Calculated properties

When YNi₂B₂C (yttrium nickel borocarbide) (space group I4/mmm, no. 139) (r2SCAN-relaxed structure) is calculated with HSE06 + Boltzmann transport with a constant mean free path (remark: not checked against measurements), the [ρ(B) − ρ(0)]/ρ(0) (orbital, B ⊥ J, mean of three axes, Bλ = 100 T nm) is 1.4 %, the [ρ(B) − ρ(0)]/ρ(0) (orbital, B ⊥ J, mean of three axes, Bλ = 1000 T nm) is 32 %, the orbital magnetoresistance with field parallel to current (average of three axes, B times mean free path = 100 T nm) is 0.56 % and the orbital magnetoresistance with field parallel to current (average of three axes, B times mean free path = 1000 T nm) is 16 %. When Pt₃Ge₂ (space group Cmcm, no. 63) (r2SCAN-optimized geometry with lattice parameters a < c < b) is calculated with HSE06 + Boltzmann transport with a constant mean free path (remark: not checked against measurements), the [ρ(B) − ρ(0)]/ρ(0) (orbital, B ⊥ J, mean of three axes, Bλ = 100 T nm) is 1.6 %, the [ρ(B) − ρ(0)]/ρ(0) (orbital, B ⊥ J, mean of three axes, Bλ = 1000 T nm) is 39 %, the orbital magnetoresistance with field parallel to current (average of three axes, B times mean free path = 100 T nm) is 1.1 % and the orbital magnetoresistance with field parallel to current (average of three axes, B times mean free path = 1000 T nm) is 23 %. When Nb2CP (space group P63/mmc) (r2SCAN structure) is calculated with PBEsol + Boltzmann transport with a constant mean free path (remark: not checked against measurements), the [ρ(B) − ρ(0)]/ρ(0) (orbital, B ⊥ J, mean of three axes, Bλ = 100 T nm) is 1.1 %, the [ρ(B) − ρ(0)]/ρ(0) (orbital, B ⊥ J, mean of three axes, Bλ = 1000 T nm) is 31 %, the orbital magnetoresistance with field parallel to current (average of three axes, B times mean free path = 100 T nm) is 0.45 % and the orbital magnetoresistance with field parallel to current (average of three axes, B times mean free path = 1000 T nm) is 13 %. We ran HSE06 + Boltzmann transport with a constant mean free path on LaNi (space group Cmcm, no. 63) (r2SCAN-optimized geometry with lattice parameters a < c < b) (remark: not checked against measurements) and found that its [ρ(B) − ρ(0)]/ρ(0) (orbital, B ⊥ J, mean of three axes, Bλ = 100 T nm) is 1.2 %, its [ρ(B) − ρ(0)]/ρ(0) (orbital, B ⊥ J, mean of three axes, Bλ = 1000 T nm) is 28 %, its orbital magnetoresistance with field parallel to current (average of three axes, B times mean free path = 100 T nm) is 0.75 % and its orbital magnetoresistance with field parallel to current (average of three axes, B times mean free path = 1000 T nm) is 18 %. When Y₂C₃ (yttrium sesquicarbide) (space group I4̄3d, no. 220) (r2SCAN-relaxed structure) is calculated with HSE06 + Boltzmann transport with a constant mean free path (remark: not checked against measurements), the [ρ(B) − ρ(0)]/ρ(0) (orbital, B ⊥ J, mean of three axes, Bλ = 100 T nm) is 3.5 %, the [ρ(B) − ρ(0)]/ρ(0) (orbital, B ⊥ J, mean of three axes, Bλ = 1000 T nm) is 130 %, the orbital magnetoresistance with field parallel to current (average of three axes, B times mean free path = 100 T nm) is 0.76 % and the orbital magnetoresistance with field parallel to current (average of three axes, B times mean free path = 1000 T nm) is 8.5 %. We ran PBEsol + Boltzmann transport with a constant mean free path on B2 ScZn (r2SCAN-relaxed structure) (remark: not checked against measurements) and found that its [ρ(B) − ρ(0)]/ρ(0) (orbital, B ⊥ J, mean of three axes, Bλ = 100 T nm) is 1.1 %, its [ρ(B) − ρ(0)]/ρ(0) (orbital, B ⊥ J, mean of three axes, Bλ = 1000 T nm) is 21 %, its orbital magnetoresistance with field parallel to current (average of three axes, B times mean free path = 100 T nm) is 0.35 % and its orbital magnetoresistance with field parallel to current (average of three axes, B times mean free path = 1000 T nm) is 6.5 %. We ran PBEsol + Boltzmann transport with a constant mean free path on gamma-ZrNiH₃ (r2SCAN-optimized geometry with lattice parameters a < c < b) (remark: not checked against measurements) and found that its [ρ(B) − ρ(0)]/ρ(0) (orbital, B ⊥ J, mean of three axes, Bλ = 100 T nm) is 0.59 %, its [ρ(B) − ρ(0)]/ρ(0) (orbital, B ⊥ J, mean of three axes, Bλ = 1000 T nm) is 21 %, its orbital magnetoresistance with field parallel to current (average of three axes, B times mean free path = 100 T nm) is 0.15 % and its orbital magnetoresistance with field parallel to current (average of three axes, B times mean free path = 1000 T nm) is 5.7 %. When HfOsGe (space group P6̄2m, no. 189) (r2SCAN-relaxed structure) is calculated with HSE06 + Boltzmann transport with a constant mean free path (remark: not checked against measurements), the [ρ(B) − ρ(0)]/ρ(0) (orbital, B ⊥ J, mean of three axes, Bλ = 100 T nm) is 1.1 %, the [ρ(B) − ρ(0)]/ρ(0) (orbital, B ⊥ J, mean of three axes, Bλ = 1000 T nm) is 49 %, the orbital magnetoresistance with field parallel to current (average of three axes, B times mean free path = 100 T nm) is 0.48 % and the orbital magnetoresistance with field parallel to current (average of three axes, B times mean free path = 1000 T nm) is 12 %. When CaPtCd (space group Pnma) (r2SCAN structure, axes b < a < c) is calculated with LAK + Boltzmann transport with a constant mean free path (remark: not checked against measurements), the [ρ(B) − ρ(0)]/ρ(0) (orbital, B ⊥ J, mean of three axes, Bλ = 100 T nm) is 2.9 %, the [ρ(B) − ρ(0)]/ρ(0) (orbital, B ⊥ J, mean of three axes, Bλ = 1000 T nm) is 52 %, the orbital magnetoresistance with field parallel to current (average of three axes, B times mean free path = 100 T nm) is 1.4 % and the orbital magnetoresistance with field parallel to current (average of three axes, B times mean free path = 1000 T nm) is 20 %. When YRh₃Si₂ (space group P6/mmm, no. 191) (r2SCAN-relaxed structure) is calculated with PBEsol + Boltzmann transport with a constant mean free path (remark: not checked against measurements), the [ρ(B) − ρ(0)]/ρ(0) (orbital, B ⊥ J, mean of three axes, Bλ = 100 T nm) is 1.6 %, the [ρ(B) − ρ(0)]/ρ(0) (orbital, B ⊥ J, mean of three axes, Bλ = 1000 T nm) is 31 %, the orbital magnetoresistance with field parallel to current (average of three axes, B times mean free path = 100 T nm) is 0.62 % and the orbital magnetoresistance with field parallel to current (average of three axes, B times mean free path = 1000 T nm) is 12 %. When Li₃Au (space group Fm3̄m, no. 225) (r2SCAN-relaxed structure) is calculated with r²SCAN with spin–orbit coupling + Boltzmann transport with a constant mean free path (remark: not checked against measurements; the lattice has imaginary phonons at 295 K in one or more functionals), the [ρ(B) − ρ(0)]/ρ(0) (orbital, B ⊥ J, mean of three axes, Bλ = 100 T nm) is 0.37 %, the [ρ(B) − ρ(0)]/ρ(0) (orbital, B ⊥ J, mean of three axes, Bλ = 1000 T nm) is 16 %, the orbital magnetoresistance with field parallel to current (average of three axes, B times mean free path = 100 T nm) is 0.16 % and the orbital magnetoresistance with field parallel to current (average of three axes, B times mean free path = 1000 T nm) is 8.1 %. When ZrP₂ (zirconium diphosphide) (space group Pnma, no. 62) (crystal structure from r2SCAN, cell edges b, a, c in order of increasing length) is calculated with LAK + Boltzmann transport with a constant mean free path (remark: not checked against measurements), the [ρ(B) − ρ(0)]/ρ(0) (orbital, B ⊥ J, mean of three axes, Bλ = 100 T nm) is 2.5 %, the [ρ(B) − ρ(0)]/ρ(0) (orbital, B ⊥ J, mean of three axes, Bλ = 1000 T nm) is 77 %, the orbital magnetoresistance with field parallel to current (average of three axes, B times mean free path = 100 T nm) is 0.89 % and the orbital magnetoresistance with field parallel to current (average of three axes, B times mean free path = 1000 T nm) is 20 %. We ran r²SCAN + Boltzmann transport with a constant mean free path on Pd5ZnSe (space group P4/mmm) (r2SCAN structure) (remark: not checked against measurements) and found that its [ρ(B) − ρ(0)]/ρ(0) (orbital, B ⊥ J, mean of three axes, Bλ = 100 T nm) is 2.1 %, its [ρ(B) − ρ(0)]/ρ(0) (orbital, B ⊥ J, mean of three axes, Bλ = 1000 T nm) is 56 %, its orbital magnetoresistance with field parallel to current (average of three axes, B times mean free path = 100 T nm) is 0.84 % and its orbital magnetoresistance with field parallel to current (average of three axes, B times mean free path = 1000 T nm) is 16 %. We ran HSE06 + Boltzmann transport with a constant mean free path on Pt₅AgSi (space group P4/mmm, no. 123) (r2SCAN-relaxed structure) (remark: not checked against measurements) and found that its [ρ(B) − ρ(0)]/ρ(0) (orbital, B ⊥ J, mean of three axes, Bλ = 100 T nm) is 2.7 %, its [ρ(B) − ρ(0)]/ρ(0) (orbital, B ⊥ J, mean of three axes, Bλ = 1000 T nm) is 55 %, its orbital magnetoresistance with field parallel to current (average of three axes, B times mean free path = 100 T nm) is 1.3 % and its orbital magnetoresistance with field parallel to current (average of three axes, B times mean free path = 1000 T nm) is 21 %. When AuBe5-type ZrCu₅ (r2SCAN-relaxed structure) is calculated with LAK + Boltzmann transport with a constant mean free path (remark: not checked against measurements), the [ρ(B) − ρ(0)]/ρ(0) (orbital, B ⊥ J, mean of three axes, Bλ = 100 T nm) is 0.77 %, the [ρ(B) − ρ(0)]/ρ(0) (orbital, B ⊥ J, mean of three axes, Bλ = 1000 T nm) is 28 %, the orbital magnetoresistance with field parallel to current (average of three axes, B times mean free path = 100 T nm) is 0.42 % and the orbital magnetoresistance with field parallel to current (average of three axes, B times mean free path = 1000 T nm) is 9.3 %. When SrPt₅ (space group P6/mmm, no. 191) (r2SCAN-relaxed structure) is calculated with PBEsol + Boltzmann transport with a constant mean free path (remark: not checked against measurements), the [ρ(B) − ρ(0)]/ρ(0) (orbital, B ⊥ J, mean of three axes, Bλ = 100 T nm) is 2.5 %, the [ρ(B) − ρ(0)]/ρ(0) (orbital, B ⊥ J, mean of three axes, Bλ = 1000 T nm) is 52 %, the orbital magnetoresistance with field parallel to current (average of three axes, B times mean free path = 100 T nm) is 0.95 % and the orbital magnetoresistance with field parallel to current (average of three axes, B times mean free path = 1000 T nm) is 13 %.